DFT results

## HfTi₃N (hafnium titanium nitride) [Pmn2₁]
r2SCAN results
mean atomic volume: 15.6 Å³/atom

## Y₉HgTaMo₅O₃₂ [P2]
r2SCAN results
net magnetization: 0.00 Bohr magnetons per atom

## SnGeO₃ [R-3]
HSE06+D3 results
net magnetization: 0.00 Bohr magnetons per atom

## Co₂AlB₂ (cobalt aluminum boride) [I4/mmm]
r2SCAN results
formation energy per atom: -0.20 eV per atom

## CdZnTe₂ (cadmium zinc telluride) [I-42d]
r2SCAN+rVV10 results
mean atomic volume: 31.2 Å³/atom

## magnesium selenite [Pnma]
r2SCAN+rVV10 results
bulk elastic modulus: 99 GPa

## pyrochlore lanthanum hafnate [Fd-3m]
r2SCAN results
bulk elastic modulus: 176 GPa

## CsTa₆S₈ (cesium tantalum sulfide) [P-6]
PBEsol results
net magnetization: 0.00 Bohr magnetons per atom